First-principles data

1. amorphous In-Ga-Zn oxide (In:Ga:Zn = 2:1:2), O atom (bonded to 2 In, 1 Ga and 1 Zn; 3.21 Å from the defect) at an O vacancy with one H 2.3 Å away (charge -1; as H on metal; the missing O was bonded to 2 In and 1 Zn; the metals nearest to the vacant site are In at 1.6 Å, In at 1.8 Å, Zn at 2.3 Å, Zn at 2.8 Å and Zn at 3.3 Å): LAK on r2SCAN geometries (remark: such values missed their lab check; a learned potential made the glass; metals trap two of the electrons, and in HSE06 such forms are almost never as stable as charge +1) ¹⁷O quadrupole coupling constant (C_Q) 2.79 MHz
2. amorphous In-Ga-Zn oxide (In:Ga:Zn = 4:1:1), O atom (bonded to 1 In, 1 Ga and 1 Zn; 2.80 Å from the defect) at an O vacancy holding two H (charge +2; as one H on metal and a hydroxyl; the missing O was bonded to 4 In; nearest metals In at 2.1 Å, In at 2.3 Å, In at 2.5 Å, In at 2.6 Å and Ga at 3.3 Å): r2SCAN (remark: such values missed their lab check; a learned potential made the glass) ¹⁷O quadrupole coupling constant (C_Q) 4.59 MHz, EFG asymmetry parameter η 0.65
3. Ga2O3 in the amorphous state, O atom (bonded to 3 Ga; 2.76 Å from the defect) at interstitial H (charge -1; as H on metal; nearest metals Ga at 1.5 Å, Ga at 2.5 Å, Ga at 2.8 Å, Ga at 3.2 Å and Ga at 3.4 Å): HSE06 on r2SCAN geometries (remark: such values missed their lab check; a learned potential made the glass; usually not the lowest form at this charge) ¹⁷O quadrupole coupling constant (C_Q) 6.98 MHz
4. amorphous In-Ga-Zn-O (In:Ga:Zn = 2:1:3), O atom (bonded to 1 In, 1 Ga and 2 Zn; 3.03 Å from the defect) at an O vacancy with one H 3.7 Å away (charge +1; as H on metal; the missing O was bonded to 3 In and 2 Zn; the metals nearest to the vacant site are Zn at 2.2 Å, In at 2.2 Å, In at 2.3 Å, In at 2.5 Å and Zn at 2.5 Å): HSE06 on r2SCAN geometries (remark: such values missed their lab check; a learned potential made the glass) ¹⁷O quadrupole coupling constant (C_Q) 4.94 MHz
5. amorphous Ga-Zn-O with Ga:Zn = 1:2, O atom (bonded to 4 Zn; 3.81 Å from the defect) at an O vacancy (charge +2; the missing O was bonded to 1 Ga and 3 Zn; nearest metals Zn at 2.5 Å, Zn at 2.7 Å, Zn at 2.8 Å, Zn at 2.9 Å and Ga at 3.0 Å): HSE06 on r2SCAN geometries (remark: such values missed their lab check; a learned potential made the glass; includes a lasting rearrangement of the glass) ¹⁷O quadrupole coupling constant (C_Q) -1.96 MHz
6. amorphous In-Zn-O with In:Zn = 2:1, O atom (bonded to 3 In; 3.13 Å from the defect) at an O vacancy with one H 3.1 Å away (charge -1; as H on metal; the missing O was bonded to 3 In; the metals nearest to the vacant site are In at 1.5 Å, In at 2.1 Å, In at 2.4 Å, Zn at 2.4 Å and In at 3.6 Å): r2SCAN (remark: such values missed their lab check; a learned potential made the glass; it may ionize in a larger cell; metals trap two of the electrons, and in HSE06 such forms are almost never as stable as charge +1; includes a lasting rearrangement of the glass) ¹⁷O quadrupole coupling constant (C_Q) -4.89 MHz, EFG asymmetry parameter η 0.71
7. amorphous Ga-Zn-O with Ga:Zn = 1:5, O atom (bonded to 1 Ga and 2 Zn; to 1 Ga and 3 Zn without the defect; 3.04 Å from the defect) at interstitial H (charge +1; as a hydroxyl; nearest metals Zn at 2.5 Å, Zn at 2.6 Å, Zn at 2.6 Å, Zn at 2.7 Å and Zn at 2.7 Å): LAK on r2SCAN geometries (remark: such values missed their lab check; a learned potential made the glass; includes a lasting rearrangement of the glass) ¹⁷O quadrupole coupling constant (C_Q) 4.34 MHz
8. amorphous In-Zn-O with In:Zn = 5:1, O atom (of a hydroxyl; neighbours Zn at 2.18 Å (which has 5 O), In at 2.27 Å (6 O), In at 2.37 Å (6 O); H at 0.970 Å; 0.97 Å from the defect) at interstitial H (charge -1; as a hydroxyl; nearest metals In at 2.4 Å, Zn at 2.5 Å, In at 2.7 Å, In at 2.9 Å and In at 2.9 Å): LAK on r2SCAN geometries (remark: such values missed their lab check; a learned potential made the glass; it may ionize in a larger cell; metals trap two of the electrons, and in HSE06 such forms are almost never as stable as charge +1) ¹⁷O quadrupole coupling constant (C_Q) -6.64 MHz, EFG asymmetry parameter η 0.36
9. amorphous In-Ga-Zn oxide (In:Ga:Zn = 5:1:3), O atom (bonded to 3 In; 3.22 Å from the defect) at an O vacancy holding one H (charge +1; as H on metal; the missing O was bonded to 2 In and 2 Zn; nearest metals In at 1.9 Å, Zn at 2.0 Å, Zn at 2.4 Å, In at 2.6 Å and Ga at 3.5 Å): r2SCAN (remark: such values missed their lab check; a learned potential made the glass) ¹⁷O quadrupole coupling constant (C_Q) 4.95 MHz, EFG asymmetry parameter η 0.36
10. amorphous In-Ga-Zn-O (In:Ga:Zn = 1:1:4), O atom (neighbours Zn at 1.92 Å (which has 4 O), Zn at 1.97 Å (4 O), Zn at 2.03 Å (3 O), Zn at 2.04 Å (4 O); 3.44 Å from the defect) at an O vacancy (charge 0; the missing O was bonded to 4 Zn; nearest metals Zn at 1.6 Å, Zn at 1.9 Å, Zn at 1.9 Å, Zn at 3.0 Å and In at 3.6 Å): LAK on r2SCAN geometries (remark: such values missed their lab check; a learned potential made the glass; the sign means little, as η is near 1) ¹⁷O quadrupole coupling constant (C_Q) -0.96 MHz, EFG asymmetry parameter η 0.84
11. amorphous In-Ga-O with In:Ga = 1:5, O atom (bonded to 3 Ga; 2.82 Å from the defect) at an O vacancy (charge +2; the missing O was bonded to 1 In and 2 Ga; nearest metals In at 1.9 Å, Ga at 2.0 Å, Ga at 2.6 Å, Ga at 2.7 Å and In at 3.3 Å): LAK on r2SCAN geometries (remark: such values missed their lab check; a learned potential made the glass; includes a lasting rearrangement of the glass) ¹⁷O quadrupole coupling constant (C_Q) 5.09 MHz
12. amorphous In-Ga oxide (In:Ga = 3:1), O atom (bonded to 2 In and 2 Ga at 1.88 to 2.38 Å), defect-free, quenched sample 5: r2SCAN (remark: such values missed their lab check; a learned potential made the glass) ¹⁷O quadrupole coupling constant (C_Q) 2.88 MHz, EFG asymmetry parameter η 0.67